| formula | system | method | remark | result |
|---|---|---|---|---|
| polar orthorhombic (Pca21) Hf0.5Zr0.5O2 with Gd on 3.12% of the cation sites and F on 1.56% of the anion sites | stress-free, one quasi-random Zr16Hf15GdO63F cell | r²SCAN+rVV10 | not checked against measurements | unit-cell edge length a 5.262 angstrom; lattice parameter b 5.053 angstrom; lattice parameter c 5.079 angstrom |
| atomic H adsorbed on a free monolayer of MoS2, with one top S in 16 missing | 0.72/nm² coverage | ωB97M-V//r²SCAN+rVV10 | not checked against measurements | adsorption energy (negative if bound) -3.03 eV; adsorption energy with respect to 1/2 H₂(g) -0.68 eV |
| single gas-phase pair of neutral Sc and Ta atoms | lowest-energy state found, with respect to the isolated atoms | scalar-relativistic r²SCAN | not checked against measurements | energy relative to the separated atoms at R = 0.7 Å 620.4 eV; energy relative to the separated atoms at R = 0.8 Å 364.2 eV; energy relative to the separated atoms at R = 0.9 Å 217.9 eV |
| surface step Ta(C₂H₅)F₄* + H* ⟶ TaF₄* + C₂H₆* on Al₃Ta(110) terminated by Al | - | harmonic transition-state theory on optB88-vdW//rev-vdW-DF2 | the same calculation in rev-vdW-DF2 missed its lab check on barriers | log10 of the reverse rate constant in s⁻¹ at 300 °C, per site at unit coverages 1.6 |
| first transition state in the aqueous cleavage of the Si-Si bond of SiH2(OH)-Si(SiH3)(GeH3)2 (a cluster model of SiGe) by F⁻ | 3 further explicit waters, etchant at 1 mol/L, associative path; at this point: Si-F forms | ωB97M-V/SMD//B3LYP-D4 | - | Wiberg bond index of the Si–Si bond to the leaving group 0.91; IAO charge on the central Si atom 0.94 e; partial charge on the leaving silicon from intrinsic atomic orbital analysis -0.12 e; bond order (Wiberg) of the nascent Si–F bond 0.17 |
| initially clean TiN(100) surface with F added to a coverage of 5.6 × 10¹⁴ cm⁻² | recoil ejection of TiF from the surface, COM kick to TiF along the outward normal, E_recoil = 8.993 eV, 5 Ti-N bonds to slab, group's Ti at depth 1.79 Å from topmost atom, A_cell = 0.71 nm², T = 0 K, one run | r²SCAN molecular dynamics | - | change in potential energy ΔU at t = 120.88 fs 7.16 eV |
| wurtzite-structure GaN with 41.7% of its cation sites occupied by Lu | fully relaxed, single Ga₂₈Lu₂₀N₄₈ SQS | r²SCAN+rVV10 | this method missed its lab check | ε_∞ perpendicular to c 5.88; high-frequency dielectric constant parallel to the c axis 6.02 |
| a-Si₃N₄ slab terminated by NH₂ (4.3 nm⁻²) and NH (4.3 nm⁻²) | reaction N-H* + Hf(NMe2)4 → N-Hf(NMe2)3* + HNMe2 (Hf(NMe2)4 = tetrakis(dimethylamido)hafnium) at a full inhibitor layer of dichlorodimethylsilane (bound by SiMe2Cl2 + H* → SiC2H6Cl* + HCl; 2.6 per nm²), 10 Pa gas pressure, 1.16 nm² cell | transition-state theory on HSE06-D3(BJ)//r²SCAN+rVV10 | not checked against measurements; its edge-sharing tetrahedra may be unusually reactive; one patch of a glass that a learned potential made; the slab has a lower form; with estimated vibrations | log10(r_net / s⁻¹) per site at 150 °C, competing reactions neglected -20.0; log10(r_net / s⁻¹) per site at 250 °C, competing reactions neglected -17.5; log10(r_net / s⁻¹) per site at 350 °C, competing reactions neglected -15.7 |
| polar orthorhombic (Pca21) HfO2 with Mg on 3.12% of the cation sites and compensating vacancies on 1.56% of the O sites | stress-free, one quasi-random Hf31MgO63 cell, uniform polarization reversal with oxygen crossing the cation planes, through Pbcm | PBEsol | the same calculation in r2SCAN+rVV10 missed its lab check; real films switch at far lower fields | intrinsic coercive field for forward switching, from the steepest slope of the energy path 17.6 MV/cm; ideal coercive field from the steepest point of the switching energy profile, backward 17.6 MV/cm |
| vacuum-separated ZrO₂ (110) slab containing 6 cation planes and constructed from the tetragonal structure (space group P42/nmc) | hkl in the 3.6 × 3.6 × 5.2 Å cell setting, O → 2 Cl substitution at a coverage of 1 per 26 Å² on each surface | r²SCAN+rVV10 | not checked against measurements; it may have no barrier to the lower form; only metastable | mean metal–ligand bond distance ⟨d⟩ in metal layer 1 numbered from the termination with the higher vacuum level 2.217 angstrom; mean metal–ligand bond distance ⟨d⟩ in metal layer 2 numbered from the termination with the higher vacuum level 2.150 angstrom; mean metal–ligand bond distance ⟨d⟩ in metal layer 3 numbered from the termination with the higher vacuum level 2.155 angstrom; mean metal–ligand bond distance ⟨d⟩ in metal layer 4 numbered from the termination with the higher vacuum level 2.155 angstrom; mean metal–ligand bond distance ⟨d⟩ in metal layer 5 numbered from the termination with the higher vacuum level 2.139 angstrom; mean metal–ligand bond distance ⟨d⟩ in metal layer 6 numbered from the termination with the higher vacuum level 2.221 angstrom |
| amorphous In-Ga oxide (In:Ga = 1:1) | O atom (bonded to 3 In; to 4 In and 1 Ga without the defect; 3.53 Å from the defect) at an O vacancy holding two H (charge +2; as one H on metal and a hydroxyl; the missing O was bonded to 1 In and 2 Ga; nearest metals Ga at 1.8 Å, Ga at 1.9 Å, In at 2.4 Å, Ga at 3.4 Å and In at 3.8 Å) | LAK on r²SCAN geometries | such values missed their lab check; a learned potential made the glass | ¹⁷O quadrupole coupling constant (C_Q) 5.06 MHz |
| perovskite CaTiO₃ with 6 Ca replaced by Y and 6 Ti by Al in a supercell of 8 formula units | one quasi-random cell, stress-free, space group Pm, pseudocubic axes a ≤ b ≤ c, single domain at 0 K and fixed strain | PBEsol | not checked against measurements; the perovskite cell's tilts and polarity may come from its cation order; r2SCAN+rVV10 overestimates undoped CaTiO3's permittivity | relative permittivity ε_r in the a direction from the D–E chord between ±1 MV/cm 25.5; P_a(1 MV/cm) − P_a(0) 2.17 μC/cm2; energy-storage density W at E = 1 MV/cm (E ∥ a) 1.08 J/cm³ |
| c-BN | oxygen–carbon complex (O_{N}–C_{N}), minimum-energy configuration at every charge state | DD-r²SCAN | not checked against measurements | Ω_rel for q = +1 with E_F at the valence-band maximum 2.6 Å³; relaxation volume of the defect with charge +1, electron chemical potential at the CBM 3.2 Å³; (dE_f/dε_∥)_min over orientations, (001) biaxial strain, tension positive, q = +1, E_F = E_VBM -121 meV/%; (dE_f/dε_∥)_max over orientations, (001) biaxial strain, tension positive, q = +1, E_F = E_VBM -81 meV/%; lowest slope of formation energy vs. tensile strain among defect orientations, uniaxial stress along [110], charge +1, Fermi level at the valence band maximum -67 meV/%; formation energy change per unit tensile strain under [110] uniaxial stress, highest value over orientations, q = +1, E_F at the valence band maximum -25 meV/% |
| gas-phase dissociative ionization e⁻ + InMe2Br → InMeBr + CH3⁺ + 2 e⁻ | - | CCSD(T)//ωB97X-D3(BJ) | not checked against measurements | thermochemical threshold E_th(0 K) 12.46 eV |
| Al(CH3)3 adsorbed on Al-terminated θ-CuAl2(001) precovered with 2.2 hfac per nm² | 1.83 nm² cell, hfac: hexafluoroacetylacetonate | rev-vdW-DF2 | this method missed its lab check on clean surfaces; the layer rearranges into a lower form than its reference; the search may have missed a lower arrangement of the layer; the clean surface's cell may differ in width; it binds differently on the clean surface | change in adsorbate binding energy from the clean surface (positive = weakened, negative = strengthened) 0.39 eV |
| P42/nmc tetragonal Hf₀.₅Zr₀.₅O₂ containing 12.5% yttrium and 12.5% niobium on the metal sites | fully relaxed, single Hf₁₂Zr₁₂Y₄Nb₄O₆₄ SQS | r²SCAN+rVV10 | - | volume per cation site 33.76 Å³ |
| cubic Sc₂O₃ | phosphorus-on-oxygen substitution (P_{O}) | HSE06 | - | d_NN(P–Sc) at q = -1 2.31 angstrom; displacement of P from the lattice site in charge state -1 0.45 angstrom |
| antipolar orthorhombic ZrO₂ (space group Pbca) in which lanthanum and yttrium substitute for 6.25% and 6.25% of the cations, respectively, and 3.12% of the oxygen sites are left empty to compensate | fully relaxed, single Zr₂₈La₂Y₂O₆₂ SQS | r2SCAN | not checked against measurements | pseudocubic short-axis length 5.150 angstrom; pseudocubic lattice parameter b_pc, with a_pc ≤ b_pc ≤ c_pc 5.164 angstrom; largest of the three pseudocubic cell lengths 5.276 angstrom |
| decomposition of adsorbed CH₂C(C)N to adsorbed CH₂CC and adsorbed N on the silicon-terminated (101̄1) face of hexagonal MoSi₂ | - | harmonic transition-state theory on r²SCAN+rVV10//rev-vdW-DF2 | the same calculation in rev-vdW-DF2 missed its lab check on barriers | lg(k_fwd/s⁻¹) at 200 °C -2.9; lg(k_fwd/s⁻¹) at 300 °C 0.0; lg(k_fwd/s⁻¹) at 400 °C 2.1; log10 of the reverse rate constant in s⁻¹ at 300 °C, per site at unit coverages 6.6 |
| a-C:H with a hydrogen content of 36 at.% (simulation cell C₉₆H₅₄) | one N2 molecule, min.-energy site, 1 cell, d(center–nearest atom) = 2.86 Å in pristine glass, min. contact d(N···H) = 2.62 Å | r²SCAN on r²SCAN+rVV10 geometries | not checked against measurements; the glass is a bond-switching model; for the intact gas, which may also react with the glass | solution energy E_sol (gas-phase reference, negative = bound) -0.08 eV |
| polar orthorhombic (Pca21) HfO2 with Ce on 12.5% of the cation sites, with the dopants filling adjacent cation planes in turn, normal to the polar phase's b axis | stress-free, Hf28Ce4O64 cell, uniform polarization reversal with the polar and spacer layers swapping roles | PBEsol | the same calculation in r2SCAN+rVV10 missed its lab check; another path to the same state is lower; real films switch at far lower fields | intrinsic coercive field for forward switching, from the steepest slope of the energy path 13.7 MV/cm; ideal coercive field from the steepest point of the switching energy profile, backward 13.7 MV/cm |
| short-circuited capacitor of tetragonal P4mm BaTiO₃(001) with O-terminated RuO₂(110) electrodes | 11 cation planes thick, ending in BaO, rutile RuO2 strained to fit the film, single domain | r²SCAN+rVV10 | not checked against measurements; an interface reacted; sensitive to spin | through-thickness electric field in the film (positive along P, negative against it) -0.2 MV/cm |
| gas-phase reaction Si(NEt2)4 + HF → SiF(NEt2)3 + HNEt2 | - | transition-state theory on PBE0-D3(BJ) | not checked against measurements; the barrier from the reactants' complex may be much higher | log10 k_eff (s⁻¹) per molecule at 100 Pa co-reactant pressure and 200 °C -2.7; log10 k_eff (s⁻¹) per molecule at 100 Pa co-reactant pressure and 300 °C -1.8; log10 k_eff (s⁻¹) per molecule at 100 Pa co-reactant pressure and 400 °C -1.2 |
| Ga3≡N• dangling bond near the SiO₂/polar GaN interfaces | 1.0 Å from the SiO₂/N-face GaN(0001̄) interface (interface 2), on the GaN side | HSE06 | one site in one model; this method missed its lab check | Fermi-contact term A_iso for N-14, atom of highest spin density, q = 0 36.8 MHz |